Q: What does HISS give for near-interface V_O, SiO2 on the polar faces of GaN (3.0 Å into the amorphous SiO2 from interface 1, the Ga face, (0001), of GaN against SiO2, total charge 0, reaction: Si-Si + H2O → Si-OH + H-Si) (remark: one path at one site in one model; may include a change elsewhere in the stack; not checked against measurements)?
A: The forward energy barrier is 1.20 eV, the activation energy of the reverse reaction is 1.89 eV and the energy of the final state relative to the initial state is -0.70 eV.

Q: What does PBEsol on rescaled r2SCAN geometries give for a freestanding 0.59 nm thick membrane with (001) surface orientation, made of TaAs in I4_1md (4 atomic planes, different top and bottom terminations (top: Ta), ordered array of 8.4 H adatoms per nm² on the upper surface) (remark: not checked against measurements)?
A: The adsorption energy per H atom relative to ½ H2 (negative = bound, no ZPE) is -1.14 eV.